According to LAK on r2SCAN geometries, an O atom (bonded to 2 In and 1 Ga; 3.10 Å from the defect) at an O vacancy (charge +2; the missing O was bonded to 1 In, 1 Ga and 1 Zn; nearest metals In at 2.2 Å, Zn at 2.2 Å, Ga at 2.8 Å, Zn at 3.1 Å and In at 3.5 Å) in low-density a-InGaZnO4 (ρ = 5.24 g/cm³) (remark: such values missed their lab check; a learned potential made the glass; includes a lasting rearrangement of the glass) has a quadrupole coupling C_Q of ¹⁷O of 4.94 MHz.